one Mo atom on free-standing monolayer 1H-MoS2 with a vacancy of one Mo and all its six S neighbours was studied in RPBE on r²SCAN+rVV10 geometries (remark: not checked against measurements; the empty opening is metastable; leaving the opening costs more), where its barrier to pass through the sheet from where it lands equals 0.78 eV.